Calculated properties

At the r²SCAN level, HfTi2Ta (space group P4/mmm) shows a ρλ along the worst axis of 19.3 ×10⁻¹⁶ Ω m².

At the r²SCAN+U level, FeAs2O4 (space group P4_2/mbc) shows a conduction-band density-of-states effective mass of 1.0 m₀, a N_c at 300 K of 2.6e+19 cm^-3, an energy distance to the next-lowest conduction band with the same spin orientation of 0.16 eV, a m_h of 44 m₀, a valence band DOS mass of 23 m₀ and an effective DOS N_v (T = 300 K) of 2.7e+21 cm^-3.

According to r²SCAN, Ca2Cu9Zn3 (space group C222) has a N_3d(E_F) of Ca in states/(eV·Ca atom) of 0.59, a N_3d(E_F) of Cu in states/(eV·Cu atom) of 0.084 and a N_3d(E_F) of Zn in states/(eV·Zn atom) of 0.011.

According to r²SCAN, ZrAuAl (space group P-62m) has a CIE L* of 77, a colour parameter a* of 2, a CIELAB b* (+ yellow, − blue) of -4 and a CIELAB chroma C* of 5.

At the r²SCAN level, GdCrOSe2 (space group C2/m) shows a Drude plasma frequency of 0.54 eV, a square root of the mean-square Fermi velocity of 1.95 ×10⁵ m/s, a ρ_0 × λ of 418 ×10⁻¹⁶ Ω m², a lowest plasma frequency ω_p of 0.37 eV, a Drude plasma energy (maximum over directions) of 0.67 eV and a best-axis ρλ of 340 ×10⁻¹⁶ Ω m².

According to r²SCAN, CsKTl2F4 (space group P2/m) has an absolute value of the nuclear quadrupole coupling constant of potassium of 1.40 MHz and a K NQR frequency ν_NQR (highest line) of 0.788 MHz.

According to r²SCAN, CeNi2Sb2 (space group P4/nmm) has an avg. Bader vol. (Ce) of 21.4 Å^3, an avg. Bader vol. (Ni) of 15.1 Å^3 and an avg. Bader vol. (Sb) of 23.9 Å^3.

According to r²SCAN, Pd2CuAu2 (space group C2/m) has an electric field gradient V_zz at Cu of -0.37 ×10²¹ V/m², an electric field gradient asymmetry η at the copper nucleus of 0.14, an absolute value of the nuclear quadrupole coupling constant of copper of 1.96 MHz and a Cu NQR frequency ν_NQR (highest line) of 0.982 MHz.

At the r²SCAN level, GaNbO4 (space group C2/m) shows a number of electrons in occupied 2p states per O atom of 4.9 and a normalized first moment of the occupied O 2p projected density of states about the VBM of -2.12 eV.

At the r²SCAN level, Y2Ru3Pt (space group R-3m) shows a R at λ = 450 nm of 61 %, a R at λ = 550 nm of 69 %, a R at λ = 633 nm of 69 % and a R at λ = 650 nm of 70 %.

According to r²SCAN+rVV10, ordered Cs0.5Li0.5LaTe2 (space group Cmcm) has an avg. Bader vol. (Cs) of 39.1 Å^3, an avg. Bader vol. (Li) of 3.9 Å^3, an avg. Bader vol. (La) of 24.1 Å^3 and an avg. Bader vol. (Te) of 52.0 Å^3.

At the r²SCAN+rVV10 level, CuHgH2F8 (space group P-1) shows a magnitude of the spin contribution to the copper magnetic moment in the presence of SOC of 0.15 Bohr magnetons and a net μ_spin (SOC) of 0.33 μB per formula unit.